Calculated properties

Compound  Space group  Functional  Heat of formation [eV/atom]
CaLa2Al3O9  P-3c1, no. 165  r2SCAN meta-GGA  -3.36
(CPSF6)(C2PF6)(C2SF6)14  P1, no. 1  r2SCAN+rVV10  -1.19
BiTcO5  P-1, no. 2  r2SCAN+rVV10  -1.47
CsRbCuAs  Pmn21, no. 31  r2SCAN meta-GGA  -0.36
MnTiO4  Cmmm  r2SCANh  -2.62
Cu3AuI4  P-43m, no. 215  r2SCAN+rVV10  -0.08
CsSc6In7Te14  R-3, no. 148  r2SCAN+rVV10  -0.91
TaIrAu  Pnma  r2SCAN meta-GGA  -0.38
ordered Mg0.9375Zn0.0625S  I-43m, no. 217  r2SCAN meta-GGA  -1.60
HfPtGe  Pnma, no. 62  r2SCAN meta-GGA  -0.96
SbTe2  C2/m, no. 12  r2SCAN+D4  -0.05
NaSr4Ni4PtCu2  P-3m1, no. 164  r2SCAN+rVV10  -0.10
Cd2Sb3I  C2/c  r2SCAN+rVV10  -0.22
NdHSe  P4/nmm  r2SCAN+rVV10  -1.61
LiRh4In3Ga2  Cmmm  r2SCAN meta-GGA  -0.53
Mg2Pd4InSn  R-3m, no. 166  r2SCAN meta-GGA  -0.69